Computed values

r2SCAN+rVV10 gives the (001) surface of CuInTeS (I212121) (ending in half a plane of Te over In) a theoretical gap at face of 0.21 eV.

r2SCAN gives CaO4Ru (Pbcn) a nearest neighbours (Ru–O) of 1.79 Å and a nearest neighbours (Ca–O) of 2.32 Å.

PBE0 gives a fluorine atom occupying an oxygen lattice site neighboring a germanium atom occupying an aluminum lattice site in alpha-aluminium oxide (remark: some electrons of F_O–Ge_Al(-3) may be the host's own) a transition level above valence band (0/-3) of 7.74 eV.

r2SCAN predicts that a neutral P vacancy in V4P3 (Cmcm) (site 4c at 0 0.7 0.25, P-rich) has a unrelaxed formation energy of 3.18 eV and a change of net moment of 0.6 μB.

r2SCAN gives the (01-12) surface of Sc5Ti3N8 (R-3m) (ending in Sc2Ti2N4 over Sc3TiN4 and, on the other side, ending in Sc3TiN4 over Sc2Ti2N4) a mean surface energy of 1.42 J/m² and a mean tensile surface stress averaged over directions of 3.4 N/m.

r2SCAN+rVV10 gives the (010) surface of UTe4Br5 (P-1) (ending in Br over Br, Br and Br) a surface energy of 0.1 J/m2.

r2SCAN with HSE06 band edges predicts that a hydrogen interstitial in titanium orthosilicate (TiSiO4) (F-43m) (optimal growth conditions for forming the defect) has a formation energy with Fermi level in mid gap of 1.17 eV.

DD-RSH-CAM gives a silicon atom occupying a boron lattice site in B10O21Pb6 (P-1) (2i Wyckoff site with reduced coordinates (0.44, 0.57, 0.8)) a transition level above valence band (+1/0) of 4.47 eV, a transition level below conduction band (+1/0) of 1.05 eV, a transition level above valence band (0/-1) of 4.59 eV and a transition level below conduction band (0/-1) of 0.93 eV.